DFT results

formula & case & method & remark & ¹¹⁵In C_Q [MHz] \\
\hline
amorphous InGaZnO4 (cooled at 3 K/ps) & In atom (bonded to 6 O; 3.93 Å from the defect) at an O vacancy holding one H (charge +1; as H on metal; the missing O was bonded to 3 In; nearest metals In at 1.9 Å, In at 2.2 Å, In at 2.3 Å, Ga at 2.9 Å and Ga at 3.5 Å) & HSE06 on r2SCAN geometries & such values missed their lab check, which had only other elements; a learned potential made the glass & -143 \\